{"compound": "rhenium", "space_group": "No. 194", "system": "vacancy-trapped nitrogen, N next to 5 Re", "method": "r2SCAN+rVV10 on rescaled r2SCAN geometries", "remark": "not checked against measurements", "interstitial N–vacancy binding energy without zero-point correction (positive = attractive) [eV]": 0.99, "N–vacancy binding energy (relative to interstitial N, positive for attraction, with r2SCAN ZPE correction) [eV]": 0.99}
{"compound": "WC", "space_group": "P-6m2", "system": "N trapped at a vacancy of W, N next to 5 W and 1 C, host C displaced off the lattice sites", "method": "r2SCAN meta-GGA", "remark": "not checked against measurements", "interstitial N–vacancy binding energy without zero-point correction (positive = attractive) [eV]": 4.43, "vacancy trapping energy of interstitial nitrogen with zero-point correction (positive when trapping is favorable) [eV]": 4.50}